At the PBEsol level, CoRh6Ni [I4/mmm] shows a ΔHf of 0.06 eV atom⁻¹.
According to vdW-DF-cx, Y₄CoIrPd [P2/m] (remark: doubtful: it includes the strain energy of another functional's geometry) has a ΔHf of -0.56 eV atom⁻¹.
At the SCAN level, VCu [P4/mmm] (remark: doubtful: it includes the strain energy of another functional's geometry) shows a ΔHf of 0.10 eV atom⁻¹.
According to r2SCAN, WCo₃Al₂ [P4/mmm] has a ΔHf of -0.31 eV atom⁻¹.
At the TM level, In₂Al₄P₃Sb₃ [P3m1] shows a ΔHf of -0.14 eV atom⁻¹.
According to r2SCAN, Ir₇Al [Fm3̄m] has a ΔHf of -0.25 eV atom⁻¹.
According to HSE06, HfZr₇C₄N [R3m] has a ΔHf of -1.02 eV atom⁻¹.
At the rev-vdW-DF2 level, Mn₂PtPdNi₂ [P4/mmm] shows a ΔHf of -0.03 eV atom⁻¹.
According to MACE-MPA-0 (machine-learned potential), Ba₃PbO₄ [Cmmm] has a ΔHf of -2.23 eV atom⁻¹.
At the r2SCAN level, Co₂CuSn₄ [C2/m] shows a ΔHf of 0.32 eV atom⁻¹.
At the SG4 level, CuAg₆Sb₂ [P6̄2m] shows a ΔHf of 0.14 eV atom⁻¹.
At the PET-OMat-S (machine-learned potential) level, full-Heusler ZrCo₂Ga shows a ΔHf of -0.45 eV atom⁻¹.
According to r2SCAN, Hf2IrSi2 [C2/m] has a ΔHf of -1.00 eV atom⁻¹.
According to MACE-MPA-0+D3(BJ) (machine-learned potential), CaBi₂ZrO₆ [R3] has a ΔHf of -2.46 eV atom⁻¹.
At the WC level, KBa₂O₆Br [R3̄] shows a ΔHf of -1.42 eV atom⁻¹.
At the PBEsol level, La₃Pd₄Zn₄ [Immm] shows a ΔHf of -0.67 eV atom⁻¹.
At the rev-vdW-DF2 level, VPtS₃Se [P3m1] (FM) shows a ΔHf of -0.64 eV atom⁻¹.
At the HSE06 level, Fe2Pt3Ni2 [I4mm] (remark: doubtful: it includes the strain energy of another functional's geometry) shows a ΔHf of -0.33 eV atom⁻¹.
At the HSE06 level, RbKZnS [F-43m] shows a ΔHf of -0.49 eV atom⁻¹.
According to HSE06, In₄AlP₃SbAs [Cc] (P1 ordered phase, 100% dissimilar pairs) has a ΔHf of -0.34 eV atom⁻¹.
According to rev-vdW-DF2, TaTiVZrS₈ [P2/m] has a ΔHf of -1.32 eV atom⁻¹.
According to vdW-DF-cx, Ca₃Sn₂O₇ [I4/mmm] (remark: doubtful: it includes the strain energy of another functional's geometry) has a ΔHf of -2.41 eV atom⁻¹.
According to PBEsol, CaInCuS₃ [Cmcm] has a ΔHf of -0.97 eV atom⁻¹.
At the WC level, MgBi2O6 [P-31m] (remark: doubtful: it includes the strain energy of another functional's geometry) shows a ΔHf of -1.12 eV atom⁻¹.